Simulation summary

According to DFT-r2SCAN, the (221) surface of L12-ordered CoPt3 has a surface formation energy of 1.97 J/m2.
At the DFT-r2SCAN level, the (100) surface of Nb3Re2C in P4132 shows a surface formation energy of 2.60 J/m2.
At the DFT-r2SCAN level, the (010) surface of Mg3Zn2Ga3 in Cmcm shows a surface formation energy of 0.75 J/m2.
At the DFT-r2SCAN level, the (11-1) surface of CuInSeS in Cc shows a surface formation energy of 0.46 J/m2.